Simulation summary

RPA@r2SCAN run on Al2TiSi2 (space group P-3m1) finished: ΔH_f = -0.08 eV atom⁻¹
OFR2 run on Na2RbCsSe2 (space group P4mm) finished: ΔH_f = -1.19 eV atom⁻¹
DFT (PBEsol) run on MgLiRbO2 (space group C2/m) finished: ΔH_f = -1.95 eV atom⁻¹
DFT (LDA) run on PtAg2SrGe (space group I4mm) finished: ΔH_f = -0.40 eV atom⁻¹
RPA@r2SCAN run on Ga3BN3P (space group P3m1) finished: ΔH_f = -0.57 eV atom⁻¹
DFT (PBEsol) run on BaTiP2O8 (space group P-3m1) finished: ΔH_f = -2.80 eV atom⁻¹
vdW-DF2 run on Al4Pt2Rh (space group R-3m) finished: ΔH_f = -1.04 eV atom⁻¹
hybrid DFT (HSE06) run on Al3GaIn2P6 (space group P31m) finished: ΔH_f = -0.55 eV atom⁻¹
rev-vdW-DF2 run on GaPt2Y3 (space group P4/mmm) finished: ΔH_f = -1.03 eV atom⁻¹
optB88-vdW run on CuIrMg4Ge2 (space group P-6m2) finished: ΔH_f = -0.30 eV atom⁻¹
DFT (r2SCAN) run on ThLi2GeSe4 (space group P2/m) finished: ΔH_f = -1.31 eV atom⁻¹
DFT (r2SCAN) run on Al2ZnSeS3 (space group Cm) finished: ΔH_f = -1.15 eV atom⁻¹
PET-OMAD-S (machine-learned potential) run on ZnSr3RbPAs2 (space group Pmm2) finished: ΔH_f = -0.63 eV atom⁻¹
DFT (LDA) run on Pt4SnSi3S4 (space group P1) (remark: doubtful: it includes the strain energy of another functional's geometry) finished: ΔH_f = -0.79 eV atom⁻¹
hybrid DFT (HSE06) run on VHf3C4 (space group Pm-3m) (remark: doubtful: it includes the strain energy of another functional's geometry) finished: ΔH_f = -0.83 eV atom⁻¹
hybrid DFT (HSE06) run on TaNi2Al (space group P4/mmm) finished: ΔH_f = -0.42 eV atom⁻¹